MoH2Cp2 adsorbed on Si-terminated tetragonal MoSi2(112) precovered with 3.0 (Cp) per nm², A = 1.65 nm²; rev-vdW-DF2 (remark: the search may have missed a lower arrangement of the layer); net Bader charge of the adsorbate: 0.05 e; adsorbate-induced work function change: -0.73 eV; maximum harmonic vibrational wavenumber of the adsorbate: 3169 1/cm
SiH3(NiPr2) on 2×1-reconstructed Si0.5Ge0.5(100) with both atoms of each dimer capped by one Cl, intact molecule, surface coverage 0.82 nm^-2; r2SCAN+rVV10 (remark: one random arrangement of the alloy; at best metastable, as a reacted form is lower in r2SCAN+rVV10); net Bader charge of the adsorbate: 0.02 e; E_vac(after adsorption) − E_vac(before adsorption): -0.19 eV
CH2CH(O)CCH/Ir(100); rev-vdW-DF2; net Bader charge of the adsorbate: -0.87 e; ΔWF on adsorption, 1.19 nm² per adsorbate: -0.66 eV; maximum harmonic vibrational wavenumber of the adsorbate: 2996 1/cm
CH3C(C)CH3 adsorbed on RuAl(110) exposing both Al and Ru atoms; rev-vdW-DF2; net Bader charge of the adsorbate: -0.65 e; ΔWF on adsorption, 1.01 nm² per adsorbate: -0.49 eV; maximum harmonic vibrational wavenumber of the adsorbate: 2997 1/cm
CH2CH2OH adsorbed on Ru(0001) precovered with 2.5 acac per nm², 1.59 nm² cell, acac: acetylacetonate; rev-vdW-DF2; net Bader charge of the adsorbate: -0.27 e; adsorbate-induced work function change: -0.19 eV; maximum harmonic vibrational wavenumber of the adsorbate: 2976 1/cm
CH2CH(CH)O adsorbed on Rh(100); rev-vdW-DF2; net Bader charge of the adsorbate: -0.68 e; ΔWF on adsorption, 1.16 nm² per adsorbate: -0.41 eV; maximum harmonic vibrational wavenumber of the adsorbate: 2988 1/cm
TiI4 adsorbed on Al-terminated γ-TiAl(110) precovered with 3.7 CH3CH(CH2)CH3 per nm², A = 1.37 nm²; rev-vdW-DF2 (remark: the surface itself rearranges; an adsorbed state may be short-lived; may include a further rebuilding of the surface); net Bader charge of the adsorbate: -0.32 e; adsorbate-induced work function change: 0.44 eV; maximum harmonic vibrational wavenumber of the adsorbate: 306 1/cm
chd adsorbed on Mo(110) precovered with 2.3 (EtCp) per nm², 1.75 nm² cell, chd: 1,3-cyclohexadiene; rev-vdW-DF2; net Bader charge of the adsorbate: -0.95 e; adsorbate-induced work function change: 0.05 eV; maximum harmonic vibrational wavenumber of the adsorbate: 3107 1/cm
hexafluoroacetylacetone (enol) adsorbed on amorphous HfO2 with 6.7 F per nm², intact molecule, surface coverage 0.84 nm^-2; r2SCAN+rVV10 (remark: one small patch, and a learned potential made the glass; the surface is metastable, as it has a lower form; a bond of the surface opens); net Bader charge of the adsorbate: -0.21 e; E_vac(after adsorption) − E_vac(before adsorption): 0.22 eV
Zr(NMe2)4 adsorbed on GaN(0001), with NH2 on three in four of the top Ga atoms and NH3 on the rest, intact molecule, surface coverage 0.95 nm^-2; r2SCAN+rVV10 (remark: the slab has an unscreened polarization field); net Bader charge of the adsorbate: 0.01 e; E_vac(after adsorption) − E_vac(before adsorption): -0.11 eV
trifluoroacetylacetone (enol) adsorbed on bare monoclinic ZrO2(-111), coverage 0.75 per nm², intact; r2SCAN+rVV10 (remark: at best metastable, as a reacted form is lower in r2SCAN+rVV10); net Bader charge of the adsorbate: -0.15 e; E_vac(after adsorption) − E_vac(before adsorption): 0.13 eV
Ta(NMe2)5 adsorbed on bare wurtzite ZnO(10-10), intact molecule, surface coverage 0.54 nm^-2; r2SCAN+rVV10; net Bader charge of the adsorbate: 0.20 e; E_vac(after adsorption) − E_vac(before adsorption): -0.97 eV
HI adsorbed on silicon-terminated RhSi(011) with the MnP structure (lattice axes b < a < c) and a precoverage of 8.8 I per nm², A = 1.58 nm²; rev-vdW-DF2; net Bader charge of the adsorbate: -0.03 e; adsorbate-induced work function change: 0.10 eV; maximum harmonic vibrational wavenumber of the adsorbate: 1958 1/cm
WF6 on hydroxylated SrO-terminated tetragonal SrTiO3(001) with 3.3 μ2-OH (Sr–OH–Sr) and 3.3 lattice OH per nm², intact molecule, surface coverage 0.83 nm^-2; r2SCAN+rVV10 (remark: the real surface's reconstruction is left out; the surface is metastable, as it has a lower form; a bond of the surface opens); net Bader charge of the adsorbate: -0.70 e; E_vac(after adsorption) − E_vac(before adsorption): 1.21 eV
adsorbed H atom on the Si-terminated NiSi2(111) surface precovered with 6.1 I atoms/nm², A = 1.15 nm²; rev-vdW-DF2; net Bader charge of the adsorbate: -0.58 e; adsorbate-induced work function change: -0.02 eV; maximum harmonic vibrational wavenumber of the adsorbate: 2057 1/cm
Al(CH3CH(CH2)CH3)(acac) adsorbed on Al-terminated NiAl(100), acac: acetylacetonate; rev-vdW-DF2; net Bader charge of the adsorbate: -2.39 e; ΔWF on adsorption, 1.49 nm² per adsorbate: -0.27 eV; maximum harmonic vibrational wavenumber of the adsorbate: 3030 1/cm
SiH2I2 adsorbed on the silicon-terminated (112) face of tetragonal WSi2 already covered with 8.0 chlorine atoms per square nanometer, A = 1.24 nm²; rev-vdW-DF2 (remark: the surface itself rearranges; the layer rearranges into a lower form than its reference; the layer has a lower arrangement that the search missed; may include a further rebuilding of the surface); net Bader charge of the adsorbate: 0.05 e; adsorbate-induced work function change: 0.03 eV; maximum harmonic vibrational wavenumber of the adsorbate: 2197 1/cm
CH3 adsorbed on the Cp-precovered, Al/Sc-terminated Al3Sc(111) surface (3.0 Cp/nm²), A = 2.03 nm²; rev-vdW-DF2 (remark: the surface itself rearranges; may include a further rebuilding of the surface); net Bader charge of the adsorbate: -0.77 e; adsorbate-induced work function change: -0.01 eV; maximum harmonic vibrational wavenumber of the adsorbate: 2996 1/cm
BCl3 adsorbed on graphite(0001), intact molecule, surface coverage 0.77 nm^-2; r2SCAN+rVV10; net Bader charge of the adsorbate: -0.01 e; work function shift upon adsorption: 0.05 eV
EtOH adsorbed on GaAs(110), with one OH on each top Ga and one H on each top As, coverage 0.74 per nm², intact; r2SCAN+rVV10 (remark: the surface is metastable, as it has a lower form); net Bader charge of the adsorbate: 0.01 e; E_vac(after adsorption) − E_vac(before adsorption): -0.08 eV
EtSH adsorbed on AlN(10-10), with one OH on each top Al and one H on each top N, intact molecule, surface coverage 1.08 nm^-2; r2SCAN+rVV10 (remark: the surface is metastable, as it has a lower form); net Bader charge of the adsorbate: 0.02 e; E_vac(after adsorption) − E_vac(before adsorption): 0.21 eV
SiH4 adsorbed on Si-terminated CoSi2(111) precovered with 2.7 Me-amd per nm², 1.49 nm² cell, Me-amd: N,N'-dimethylacetamidinate; rev-vdW-DF2 (remark: the layer rearranges into a lower form than its reference; the layer has a lower arrangement that the search missed); net Bader charge of the adsorbate: -0.04 e; adsorbate-induced work function change: 0.15 eV; maximum harmonic vibrational wavenumber of the adsorbate: 2200 1/cm
atomic Cl on Si-terminated TaSi2(10-12) with 7.9 Cl per nm² preadsorbed, A = 1.53 nm²; rev-vdW-DF2 (remark: the surface itself rearranges; the layer rearranges into a lower form than its reference; the layer has a lower arrangement that the search missed; may include a further rebuilding of the surface); net Bader charge of the adsorbate: -0.57 e; adsorbate-induced work function change: -0.02 eV; maximum harmonic vibrational wavenumber of the adsorbate: 227 1/cm
SiH3SiH2 adsorbed on Si-terminated C54-TiSi2(111) precovered with 15.4 F per nm², 1.36 nm² cell; rev-vdW-DF2 (remark: the surface itself rearranges; the layer rearranges into a lower form than its reference; the layer has a lower arrangement that the search missed; may include a further rebuilding of the surface); net Bader charge of the adsorbate: 0.63 e; adsorbate-induced work function change: -0.95 eV; maximum harmonic vibrational wavenumber of the adsorbate: 2208 1/cm